| crystal | space group | theory | calculated VBM–CBM gap [eV] |
|---|---|---|---|
| C6H9FO4 | P212121 | evGW@r2SCAN | 9.00 |